Calculations on one impact of a neutral 8 eV He atom on bare W(100) (incident along the normal, on a line that passes 0.46 Å from W at the top and 1.80 Å from W 1.5 Å below the top, slab at 0 K, at the moment of the greatest force on the projectile) with r2SCAN+rVV10 on r2SCAN geometries (remark: not checked against measurements; one trajectory, not a mean) yield a potential energy (relative to the slab at rest and the projectile far away) of 7.12 eV.

With RPBE on rescaled r2SCAN geometries, we obtain for (111) cleavage through a layer of substitutional Li on Al sites in aluminum (Al) (space group #225) (Li coverage 3.63 atoms nm⁻² or 1 per 4 primitive 1×1 cells, no net cell charge, cleavage through a 2.30 Å interlayer gap) (remark: the same calculation in r2SCAN missed its lab check) a change in the relaxed work of separation per Li atom (its segregation energy from the crystal to the new surface, negative if it embrittles) of -0.19 eV and a relative change in the relaxed work of separation (from the pure crystal's) of -7.2 %.

Calculations on the etch step (*O)3SiF + H2O(g) → (*O)2SiF(OH) + *OH (H2O breaking the Si-O back bond) on α-cristobalite SiO2(101) with 4.9 F per nm² (1.63 nm² cell) with r2SCAN+rVV10 (remark: charges from the smooth valence density) yield a Bader charge of the reacting Si atom at the transition state of 3.26 e and a Bader charge of the reacting H atom at the transition state of 0.68 e.

Calculations on antipolar orthorhombic (Pbca) ZrO2 with Al on 6.25% of the cation sites, Ge on 3.12% of the cation sites and compensating vacancies on 1.56% of the O sites (stress-free, one quasi-random Zr29Al2GeO63 cell) with r2SCAN+rVV10 yield a mean Bader charge of Al of 2.60 e, a mean Bader charge of Zr of 2.69 e, a mean Bader charge of Ge of 2.46 e and a mean Bader charge of O of -1.36 e.